{"formula": "Ba2Au3Zn4In", "sg": "P-4m2", "xc": "DFT (r2SCAN)", "number of electrons in occupied 5p states per Ba atom": 6.0, "normalized first moment of the occupied Ba 5p projected density of states about EF [eV]": -13.77, "number of electrons in occupied 5d states per Au atom": 9.8, "normalized first moment of the occupied Au 5d projected density of states about EF [eV]": -4.74, "number of electrons in occupied 3d states per Zn atom": 10, "normalized first moment of the occupied Zn 3d projected density of states about EF [eV]": -7.50}
{"formula": "Lu2Mo3O12", "sg": "Pbcn", "xc": "DFT (r2SCAN)", "number of electrons in occupied 5d states per Lu atom": 1.1, "Lu 5d-band center vs. VBM (occupied states) [eV]": -2.39, "number of electrons in occupied 4f states per Lu atom": 14, "Lu 4f-band center vs. VBM (occupied states) [eV]": -1.06, "number of electrons in occupied 4d states per Mo atom": 3.4, "Mo 4d-band center vs. VBM (occupied states) [eV]": -3.39}
{"formula": "SrCu2In3", "sg": "Cmcm", "xc": "DFT (r2SCAN)", "number of electrons in occupied 3d states per Cu atom": 9.8, "normalized first moment of the occupied Cu 3d projected density of states about EF [eV]": -3.26, "number of electrons in occupied 5s states per In atom": 1.2, "normalized first moment of the occupied In 5s projected density of states about EF [eV]": -6.08, "number of electrons in occupied 5p states per In atom": 2.6, "normalized first moment of the occupied In 5p projected density of states about EF [eV]": -2.96}
{"formula": "MoRhPt", "sg": "I4mm", "xc": "DFT (r2SCAN)", "number of electrons in occupied 4d states per Mo atom": 5.1, "normalized first moment of the occupied Mo 4d projected density of states about EF [eV]": -3.05, "number of electrons in occupied 4d states per Rh atom": 8.2, "normalized first moment of the occupied Rh 4d projected density of states about EF [eV]": -2.91, "number of electrons in occupied 5d states per Pt atom": 8.8, "normalized first moment of the occupied Pt 5d projected density of states about EF [eV]": -3.97}